{"formula": "YAlSc₄In₂N₈", "sg": "No. 12", "xc": "LDA", "energy of mixing from YSc2InN4 and AlSc2InN4 in the P2/m structure [meV/atom]": 29.42}